O vacancy in amorphous Ga–Zn–O with a cation ratio Ga:Zn of 1:2, 156-atom supercell, sample 6 by HSE06 (relaxed in HSE06) + transition-state theory with r2SCAN prefactors (remark: a learned potential made the glass; not checked against measurements) => lg(D / cm² s⁻¹) at 100 °C, Fermi level at E_C, with trapping at charge 0 -27.2, lg(D / cm² s⁻¹) at 200 °C, Fermi level at E_C, with trapping at charge 0 -21.6, lg(D / cm² s⁻¹) at 300 °C, Fermi level at E_C, with trapping at charge 0 -18.0, lg(D / cm² s⁻¹) at 400 °C, Fermi level at E_C, with trapping at charge 0 -15.5
isolated slab with 5 metal-atom layers built from bulk P42/nmc Hf₀.₅Zr₀.₅O₂ in the (101) orientation, bare slab biaxially strained by -3%, Hf and Zr on alternating cation planes, indices based on a 3.6 × 3.6 × 5.2 Å unit cell by r2SCAN+rVV10 (remark: not checked against measurements) => effective coordination number (ECoN) of cation layer 1 from the positive polar face 6.4, effective coordination number (ECoN) of cation layer 2 from the positive polar face 7.0, effective coordination number (ECoN) of cation layer 3 from the positive polar face 6.9, effective coordination number (ECoN) of cation layer 4 from the positive polar face 7.1, effective coordination number (ECoN) of cation layer 5 from the positive polar face 6.6
interstitial O in a non-crystalline In-Ga-Zn mixed oxide (In:Ga:Zn = 5:1:6 by moles of metal), at a site where it rests at charge 0 as a peroxide ion, with O bonded to Zn at 2.00 Å, In at 2.18 Å, and O bonded to Zn at 2.05 Å, In at 2.20 Å, In at 2.34 Å by DD-PBE0 (remark: a learned potential made the glass; not checked against measurements, and a related check on crystals missed; one site in one model; includes a lasting rearrangement of the glass) => (0/-2) transition level below the conduction band 1.23 eV, (0/-2) transition level above the valence band 1.74 eV
(001)-oriented polar orthorhombic Hf₀.₅Zr₀.₅O₂ (space group Pca2_1) between short-circuited (110)-oriented tungsten electrodes, 8 cation layers thick, ordered alloy under -2% biaxial strain, bcc W strained to match the film, abrupt interfaces, single domain, polarization relative to cubic fluorite by TASK on r2SCAN+rVV10 geometries (remark: the same calculation in HSE06 missed its lab check) => electron barrier height for polarization directed away from the interface 2.01 eV, E_C − E_F at the interface that the polarisation points towards 2.29 eV, φ_Bp at the interface where P points from the electrode into the film 3.30 eV, hole Schottky barrier height with polarization pointing toward the interface 3.03 eV
O in place of N in the a-ZrO₂ stack between TiN(001) electrodes, interface 1, first electrode layer from the oxide, 5 titanium neighbours, N = 8.6×10¹³ cm⁻² by LAK (remark: one site in one model; the oxide holds a little charge at the Fermi level; only its sign was checked against measurements) => ΔΦ_B,n (> 0 when the effective work function increases) -0.04 eV
an isolated pair of neutral Si and Kr atoms, lowest electronic state found, classical scattering by the repulsive part of the potential, by centre-of-mass energy by scalar-relativistic ωB97M-V (remark: not checked against measurements) => diffusion cross section at 100 eV 3.91 Å², diffusion cross section at 300 eV 2.16 Å², diffusion cross section at 1000 eV 1.04 Å², diffusion cross section at 3000 eV 0.480 Å²
gaseous Ga(dmae), name: (2-dimethylaminoethoxo)gallium by binary-encounter-Bethe (BEB) theory on Hartree-Fock orbitals with an ωB97M-V threshold (remark: not checked against measurements) => σ_max (total electron-impact ionization) 16.7 Å², position of the maximum in the electron ionisation cross-section 80 eV
amorphous In-Ga-Zn oxide (In:Ga:Zn = 4:2:3), O atom (neighbours Zn at 1.90 Å (which has 4 O), Zn at 1.95 Å (4 O), In at 2.20 Å (5 O), In at 2.32 Å (6 O); 2.52 Å from the defect) at an O vacancy holding one H (charge -1; as H on metal; the missing O was bonded to 1 In, 1 Ga and 2 Zn; nearest metals In at 1.4 Å, In at 2.1 Å, In at 2.1 Å, Zn at 3.0 Å and Ga at 3.4 Å) by LAK ΔSCF on r2SCAN geometries (remark: not checked against measurements; a learned potential made the glass; metals trap two of the electrons, and in HSE06 such forms are almost never as stable as charge +1; without the cell's charged background, about 0.2 eV higher per unit of positive charge) => O 1s core-level shift (CLS) from the mean O binding energy in the pristine film -0.70 eV
RP Sr₃Ti₂O₇, epitaxial (001) film at -0.5% misfit strain, I4/mmm symmetry, axes referred to the undistorted Ruddlesden-Popper cell, a ≤ b by LDA (remark: not checked against measurements) => lattice parameter along the a axis 3.830 Å, b 3.830 Å, c 20.096 Å, formula unit volume V_fu 147.43 Å3, average cation–anion–cation bond angle between linked octahedra 178.5 °
clean Ir(111), O atom (bonded to Mo) of intact adsorbed MoO2Cl2, coverage = 0.98/nm2 by RPBE ΔSCF on r2SCAN+rVV10 geometries (remark: not checked against measurements; partly dissociated, with a bond stretched by over 18%; at best metastable, as a reacted form is lower) => ΔE_B(O 1s) relative to Mo-bonded O in MoO₂Cl₂ gas with the surface's pre-adsorption work function added -3.35 eV
clean Ru(0001), ordered monolayer of the thiol C7H8S (R-SH → RS* + ½ H2, R = benzyl), coverage 4.54 molecules nm⁻², 2 per surface cell by BEEF-vdW on rev-vdW-DF2 geometries (remark: this kind of calculation missed its lab check; such changes were mostly too negative) => Φ_coated − Φ_uncoated -1.61 eV
β-Ga2O3 (C2/m) with F on 5.56% of the O sites (3.2×10²¹ cm⁻³), periodic array of neutral dopants, site beside 3 Ga (1 of them tetrahedral), at the undoped r2SCAN lattice, site symmetry m by r²SCAN (remark: not checked against measurements; another form is close in energy, and other methods may prefer it) => lattice strain along a if the cell were freed 0.576 %, lattice strain along b if the cell were freed 0.808 %, lattice strain normal to a and b if the cell were freed 0.903 %, linear lattice dilation per unit dopant density 2.40 Å3, calculated band gap change due to dopant-induced lattice strain alone -0.183 eV